| Formula | Symmetry | System | Method | Remark | Result |
|---|---|---|---|---|---|
| gaseous Mg(NMe2) | - | name: (dimethylamido)magnesium | B2GP-PLYP-D3(BJ)//ωB97X-D3(BJ) | not checked against measurements | vertical ionization energy 7.07 eV; vertical electron affinity 0.98 eV; adiabatic electron affinity 1.08 eV; anion vertical detachment energy 1.11 eV |
| In-Ga-Zn oxide (amorphous, 3:1:1 metal atomic ratio) | - | Zn atom (neighbours O at 1.96, 2.01 and 2.04 Å; H at 1.69 Å; nearest metal In at 3.10 Å; 1.69 Å from the defect) at an O vacancy holding two H (charge 0; as two H on metals; the missing O was bonded to 2 In and 2 Zn; nearest metals Zn at 1.9 Å, In at 2.2 Å, Zn at 2.5 Å, In at 2.5 Å and Zn at 3.0 Å) | LAK on r2SCAN geometries | such values missed their lab check; a learned potential made the glass | quadrupole coupling C_Q of ⁶⁷Zn 19.3 MHz; field-gradient asymmetry η 0.81 |
| gallium(III) arsenide | No. 216 | ordered alloy formed by replacing 1 out of every 8 As atoms with Si, F-43m Ga8As7Si cell, zero net charge, [111] tensile loading, transverse and shear stresses relaxed | r²SCAN | - | transverse strain (along [1-10], at 15% tensile strain) -1.9 %; transverse strain (along [1-10], at 16.6% tensile strain) -2.0 %; transverse strain (along [1-10], at 17.5% tensile strain) -1.9 %; transverse strain (along [1-10], at 18.8% tensile strain) -1.9 %; transverse strain (along [1-10], at 20% tensile strain) -1.9 % |
| bare Mo(110) surface | - | bis(ethylbenzene)molybdenum adsorbed on a full inhibitor layer of trimethoxy(propyl)silane (bound by Si(nPr)(OMe)3 → SiC5H13O2* + CH2O* + ½ H2; 2.0 per nm²), supercell area of 1.54 nm² | transition-state theory on rev-vdW-DF2//r2SCAN+rVV10 | not checked against measurements; with estimated vibrations | Arrhenius activation energy of molecular desorption (250 °C) 0.63 eV; log10 of the rate constant of molecular desorption in s⁻¹ (150 °C) 10.9; log10 of the rate constant of molecular desorption in s⁻¹ (250 °C) 12.4 |
| gaseous [Re(CO)5]2 | - | - | PBE0-D3(BJ) | - | shortest Re-C distance (centre to ligand) 1.927 Å; longest Re-C distance (centre to ligand) 1.989 Å; intrinsic atomic orbital charge on the central Re 0.36 e; Bader charge on the central Re 1.14 e; distance between the two central atoms 3.078 Å |
| dual cation-doped m-Hf0.5Zr0.5O2 (P21/c) with Y on 3.12% and Gd on 3.12% of cation sites and charge-compensating vacancies on 1.56% of O sites | - | fully relaxed, single Hf15Zr15YGdO63 SQS | r2SCAN+rVV10 | not checked against measurements | Hill bulk modulus 189 GPa; Hill shear modulus 92 GPa |
| amorphous InGaZnO4 quenched at 3 K/ps | - | O atom (bonded to 3 In and 1 Zn; 2.85 Å from the defect) at interstitial H (charge -1; as H on metal; nearest metals Zn at 1.6 Å, Zn at 1.8 Å, Ga at 2.8 Å, Ga at 3.0 Å and In at 3.1 Å) | LAK on r2SCAN geometries | such values missed their lab check; a learned potential made the glass; usually not the lowest form at this charge | quadrupole coupling C_Q of ¹⁷O 1.69 MHz |
| CC(CF3)O adsorbed on the Ir(111) surface | - | - | RPBE//rev-vdW-DF2 | the same calculation in rev-vdW-DF2 missed its lab check | formation energy (against CH4(g), H2O(g), HF(g) and H2(g)) 6.89 eV |
| orthorhombic Pbcn Hf0.25Zr0.75O2 | - | fully relaxed, single Zr24Hf8O64 SQS | r2SCAN+rVV10 | - | mean Bader charge of Hf 2.74 e; mean Bader charge of Zr 2.70 e; mean Bader charge of O -1.36 e |
| diamond cubic elemental silicon | No. 227 | Ti on a lattice site (Ti_Si), uncharged defects at 1E20/cm3, 300 K, relaxation-time approx. | HSE06 (partly with r2SCAN force constants) + T-matrix and Boltzmann transport | the same calculation in r2SCAN missed its lab check; from a small supercell, whose images affect the defect strongly | phonon frequency (below which 50% of the heat is carried) 1.5 THz; phonon mean free path (below which 50% of the heat is carried) 1500 nm |
| intermediate in the aqueous cleavage of the Si-O bond of Si(OH)3-OB(OH)2 (a cluster model of borosilicate glass) by OH⁻ | - | 3 further explicit waters, etchant at 1 mol/L, associative path; at this point: adduct | ωB97M-V/SMD//B3LYP-D4 | - | Si-O Wiberg bond order (bond to the leaving group) 0.61; intrinsic atomic orbital charge on the central Si 1.87 e; intrinsic atomic orbital charge on the leaving O -0.89 e |
| a-SiO2 with an OH site density of 4.1 sites/nm² | - | reaction [C11H19O2]* + Ru(tmm)(CO)3 → [C11H19O2]Ru(tmm)(CO)2* + CO (Ru(tmm)(CO)3 = tricarbonyl(trimethylenemethane)ruthenium) at a full inhibitor layer of 2,2,6,6-tetramethyl-3,5-heptanedione (enol) (bound by Hthd + OH* → C11H19O2* + H2O; 1.4 per nm²), 1.45 nm² surface unit cell, gas-phase pressure of 10 Pa | transition-state theory on optB88-vdW//r2SCAN+rVV10 | not checked against measurements; an unconfirmed saddle; one patch of a glass that a learned potential made; the reference layer relaxed to a lower form; the slab has a lower form; with estimated vibrations | log10 of the rate constant of the reaction from the adsorbed state in s⁻¹ (250 °C) -10.8 |
| dissociative electron capture by gaseous SbO2Br to give SbO2⁻ and atomic bromine | - | - | ωB97M-V//ωB97X-D3(BJ) | not checked against measurements | thermochemical threshold energy at 0 K -1.63 eV |
| neutral Nb atom interacting with a neutral Rh atom in vacuum | - | collision: head-on, energy: CM frame, electronic state: lowest found | scalar-relativistic PBE0 | not checked against measurements | distance of closest approach (at 1000 eV) 0.679 Å; distance of closest approach (at 3000 eV) 0.481 Å |
| wet-etch step in which aqueous HF2⁻ breaks the Si(OH)F-Si bond on a Si(100)-like edge of the H-capped Si10 cage | - | 3 additional explicit H₂O, etchant at 1 mol L⁻¹, associative reaction path | ωB97M-V/C-PCM//B3LYP-D4 | this method missed its lab check | Gibbs energy of the reactant complex relative to the separated reactants (25 °C) 18.2 kJ/mol; Gibbs energy of the first transition state relative to the separated reactants (Si-F forms, 25 °C) 24.8 kJ/mol; Gibbs energy of the first intermediate relative to the separated reactants (adduct, 25 °C) 11.9 kJ/mol; Gibbs energy of the second transition state relative to the separated reactants (Si-Si breaks, 25 °C) 26.5 kJ/mol; Gibbs energy of the second intermediate relative to the separated reactants (with the bond broken and a new group on the center, 25 °C) 21.3 kJ/mol; Gibbs energy of the third transition state relative to the separated reactants (H transfer, 25 °C) 25.5 kJ/mol |
| carborundum | No. 186 | polytype 4H, hydrostatic tensile loading | RPBE | - | hydrostatic tensile stress (at 0.8% mean linear strain) 4.69 GPa; hydrostatic tensile stress (at 2% mean linear strain) 10.9 GPa; hydrostatic tensile stress (at 4% mean linear strain) 19.1 GPa; hydrostatic tensile stress (at 6% mean linear strain) 25.2 GPa; hydrostatic tensile stress (at 8% mean linear strain) 29.6 GPa; hydrostatic tensile stress (at 10% mean linear strain) 32.6 GPa |
| atomic H adsorbed on Ru(0001) precovered with 1.3 C6H6 per nm² | - | 1.59 nm² cell | optB88-vdW//rev-vdW-DF2 | the same calculation in rev-vdW-DF2 missed its lab check on clean surfaces | formation energy (against H2(g)) -0.53 eV |
| gaseous [BMe2(vinyl)]2 | - | - | PBE0-D3(BJ) | - | dipole moment 0.05 D; HOMO energy -7.73 eV; calculated HOMO-LUMO gap 6.25 eV; zero-point energy 629.9 kJ/mol; standard entropy at 298 K 530 J/(mol K); harmonic wavenumber of the strongest infrared band 1332 cm-1 |
| interstitial O2 in a-In2O3 | - | site next to a void, relaxing at q = 0 to triplet O2 with no O–metal bonds | DD-PBE0 | a learned potential made the glass; not checked against measurements, and a related check on crystals missed; one site in one model | transition level below conduction band (0/-2) 0.79 eV; transition level below conduction band (0/-1) 1.01 eV; transition level below conduction band (-1/-2) 0.57 eV |
| reaction Cu(P(CH3)3)(Cp)* + O* → Cu(cyclo[CCHCHCHCH])(P(CH3)3)* + OH* on Cu(111) | - | - | harmonic transition-state theory on rev-vdW-DF2 | this method missed its lab check on barriers | log10 of the backward rate constant in s⁻¹ (300 °C, per site at unit coverages) 2.9 |
| TiI3 adsorbed on C49 TiSi2(021) with Si termination (a < c < b setting) | - | - | optB88-vdW//rev-vdW-DF2 | the same calculation in rev-vdW-DF2 missed its lab check on binding energies | harmonic free energy of adsorption at 10 Pa (200 °C) -1.42 eV; harmonic free energy of adsorption at 10 Pa (300 °C) -1.13 eV; harmonic free energy of adsorption at 10 Pa (400 °C) -0.84 eV |
| bare NiAl(110) | - | F atom (in F5W; bonded to W, and to Al of the surface; F-W 2.07 Å, F-surface Al 1.87 Å; one of 2 alike) of reacted WF6 (split into F5W (on Al and Ni) and F (on Al)), coverage 1.08 per nm² | RPBE ΔSCF on r2SCAN+rVV10 geometries | not checked against measurements; other products may be lower | core-level F 1s binding-energy shift (relative to F bonded to W in gaseous WF6, after adding the adsorbate-free surface's work function) -3.27 eV |
| Si4O5N2 on Si(001) | - | Si dangling bond (backed by three Si, a centre of the Pb family) with added H near the interface, 0.9 Å into the Si from interface 1 | r²SCAN | one site in one model; a lower structure may be missing; the same calculation in HSE06 missed its lab check | binding energy (positive if bound) relative to interstitial H 5.5 Å into the Si (Fermi level at the VBM of Si) 1.78 eV; binding energy (positive if bound) relative to interstitial H 5.5 Å into the Si (Fermi level at mid-gap of Si) 2.16 eV; binding energy (positive if bound) relative to interstitial H 5.5 Å into the Si (Fermi level at the CBM of Si) 2.23 eV |
| gas-phase reaction SiPh4 → SiPh3 + Ph | - | - | a collision-limit estimate on ωB97M(2)//PBE0-D3(BJ) | not checked against measurements | log10 of an upper bound on the high-pressure rate constant in s⁻¹ (200 °C) -27.1; log10 of an upper bound on the high-pressure rate constant in s⁻¹ (300 °C) -18.8; log10 of an upper bound on the high-pressure rate constant in s⁻¹ (400 °C) -12.9 |